Computed values

compound, space group, functional, remark, energy of mixing from BaAl2O4 and BaGa2O4 in the P6322 structure [meV/atom]
ordered BaAl0.5Ga1.5O4, "P3, No. 143", SevenNet-0+D3(BJ) (machine-learned potential), doubtful: the cell and its end members may not have kept one structure, 1.476
GaAlBaO4, "P6_3, No. 173", LAK, doubtful: it includes the strain energy of another functional's geometry, 2.421